When cesium manganese telluride (Cs2MnTe2) (Ibam) is calculated with r2SCAN+rVV10 shifted to the HSE06 gap, the refractive index at 589 nm (along a) is 2.20, the refractive index at 589 nm (along b) is 2.22 and the refractive index at 589 nm (along c) is 2.37.

We ran r2SCAN+rVV10 shifted to the HSE06 gap on cesium indium chloride (Cs2In3Cl5) (C2/m) and found that its refractive index at 589 nm (along a) is 2.09, its refractive index at 589 nm (along b) is 2.38 and its refractive index at 589 nm (perpendicular to the ab plane) is 2.41.

We ran r2SCAN+U+rVV10 shifted to the HSE06 gap on rubidium manganese chloride (Rb6Mn3Cl14) (P3) and found that its refractive index at 589 nm (across c) is 1.72 and its refractive index at 589 nm (along c) is 1.71.

When Bi2Si2O7 (C2/m) is calculated with r2SCAN shifted to the HSE06 gap + SOC, the refractive index at 589 nm (nearly perpendicular to the ab plane) is 2.03, the refractive index at 589 nm (along b) is 2.10 and the refractive index at 589 nm (at 5° from a) is 2.14.

We ran r2SCAN shifted to the HSE06 gap on calcium copper oxide (CaCu2O4) (I4_1/amd) and found that its refractive index at 589 nm (across c) is 2.49 and its refractive index at 589 nm (along c) is 1.73.

When Rb2B2P2O9 (P-1) is calculated with r2SCAN shifted to the HSE06 gap, the refractive index at 589 nm (at 16° from a) is 1.57, the refractive index at 589 nm (nearly perpendicular to the ab plane) is 1.59 and the refractive index at 589 nm (at 34° from b) is 1.59.

When KPuTiO6 (P-31c) is calculated with r2SCAN shifted to the HSE06 gap, the refractive index at 589 nm (across c) is 2.37 and the refractive index at 589 nm (along c) is 1.97.

We ran r2SCAN+rVV10 shifted to the HSE06 gap on C2H4O2 (Pna2_1) and found that its refractive index at 589 nm (along a) is 1.60, its refractive index at 589 nm (along b) is 1.48 and its refractive index at 589 nm (along c) is 1.52.